Calculated properties

r2SCAN run on Y₃Ni₃Zn₈ in Immm finished: colour CIELAB (L*) = 83, colour CIELAB (a*) = 1, colour CIELAB (b*) = 5, colour CIELAB (C*) = 5
r2SCAN run on Ba₂InIrO₆ in C2/m finished: hole mass (along c) = 4.2 m_e, hole mass (along b) = 5.1 m_e, hole mass (along a) = 5.4 m_e
r2SCAN+rVV10 run on K₃Tm₂BiTe₆ in C2/m finished: formation energy = -1.33 eV per atom
r2SCAN run on VMnRuZn in F-43m finished: magnetic moment = 0.53 μB per atom
r2SCAN run on TiNi₂In₅ in I4/mmm (remark: metallic, and in good metals electrons carry most of the heat) finished: bulk over shear modulus = 2.13, longitudinal sound speed = 4.26 km/s, transverse sound speed = 2.29 km/s, mean sound speed = 2.56 km/s, Debye temperature = 290 K, minimum lattice thermal conductivity = 0.71 W/(m K)
r2SCAN run on Nb₂F₅ in Im-3m finished: gap slope with pressure = -1.2 meV/GPa, theoretical gap slope with log volume = 0.09 eV, theoretical least direct gap slope with log volume = -1.77 eV, log moment slope with log volume = -0.02, hydrostatic bulk modulus = 74.7 GPa
r2SCAN+U run on CsCrMoF₆ in C2/c finished: volume = 19.8 Å³ per atom
r2SCAN run on La₂Ir₃PdGe₄ in P-4m2 finished: states at Fermi level with spin-orbit coupling = 0.61 per eV per atom
r2SCAN run on Ag₅Zn₄Sn in P4/mmm finished: reflectance (450 nm) = 73 %, reflectance (550 nm) = 75 %, reflectance (633 nm) = 80 %, reflectance (650 nm) = 82 %
r2SCAN run on CrNi₄Zn₃ in P4/mmm finished: mean Bader charge (Cr) = 0.67 e, mean Bader charge (Ni) = -0.33 e, mean Bader charge (Zn) = 0.21 e
r2SCAN+rVV10 run on K₂Ag₂ThTe₄ in C2/m finished: electron mass (along b) = 0.43 m_e, electron mass (at 2° from c) = 0.46 m_e, electron mass (at 2° from the normal to the bc plane) = 2.6 m_e
r2SCAN+rVV10 run on defect stannite zinc indium selenide in I-42m finished: shear modulus = 20.3 GPa, Young's modulus = 51.8 GPa, Poisson ratio = 0.28, density = 5.39 g/cm³, hydrostatic bulk modulus = 39.2 GPa, universal anisotropy index = 1.2; vs observed: ZnIn2Se4 (defect chalcopyrite, I-4): density 5.44 g/cm³
r2SCAN run on ScNi₄As₂ in P4₂/mnm finished: quadrupole coupling size (Ni) = 4.80 MHz, highest NQR line (Ni) = 2.41 MHz, field gradient Vzz (As) = 4.43 ×10²¹ V/m², field gradient's asymmetry (As) = 0.17, quadrupole coupling size (As) = 33.3 MHz, highest NQR line (As) = 16.7 MHz
r2SCAN run on erbium disilicide in Cmcm finished: shear modulus = 58.8 GPa, Young's modulus = 145 GPa, Poisson ratio = 0.23, density = 6.35 g/cm³, hydrostatic bulk modulus = 88.2 GPa, universal anisotropy index = 1.0; vs observed: ErSi2 (P6/mmm): density 7.31 g/cm³ (X-ray density)
r2SCAN run on Pb2Ir2O7 in Fd-3m finished: electron density of states mass = 2.3 m_e, effective density of conduction states at 300 K = 8.5e+19 per cm³, distance to the next conduction band = 0.42 eV, hole mass = 0.65 m_e, hole density of states mass = 2.1 m_e, effective density of valence states at 300 K = 7.9e+19 per cm³
r2SCAN run on Ba₂Pt₄Ga₃Si in P-4m2 finished: permittivity at 633 nm (ε1) = -9.5, permittivity at 633 nm (ε2) = 15
r2SCAN run on HfCo₅ in P6/mmm finished: states at the Fermi level = 1.05 per eV per atom
r2SCAN run on Cr₅Rh₆Ga in Immm finished: magnetic moment = 0.00 μB per atom
r2SCAN run on Ta3Nb4Mo4 in C2/m finished: absorption of a small sphere in water (400 to 700 nm) = 12 μm²/μm³, absorption of a small sphere in water (700 to 1350 nm) = 4.0 μm²/μm³
r2SCAN run on LaAu2GaAl4 in P4/nmm finished: nearest neighbours (Au–Ga) = 2.54 Å, nearest neighbours (Au–Al) = 2.57 Å, nearest neighbours (La–Ga) = 3.30 Å
r2SCAN+U run on AcCr₃(BO₃)₄ in R32 finished: sizes of spin moments (with spin-orbit coupling, Cr) = 2.41 μB, net spin moment (with spin-orbit coupling) = 3.00 μB per formula unit
r2SCAN run on SrAg₂TiS₄ in I222 finished: gap slope with pressure = -54.6 meV/GPa, theoretical gap slope with log volume = 2.49 eV, theoretical least direct gap slope with log volume = 2.49 eV, hydrostatic bulk modulus = 45.6 GPa
r2SCAN+rVV10 run on VS₄I in P-1 finished: field gradient Vzz (I) = 91.9 ×10²¹ V/m², field gradient's asymmetry (I) = 0.06, quadrupole coupling size (I) = 1529 MHz, highest NQR line (I) = 458 MHz
r2SCAN+rVV10 run on Sc₃Br₇Cl in Cm finished: magnetisation = 0.038 T, spin polarisation at Fermi level = 100 %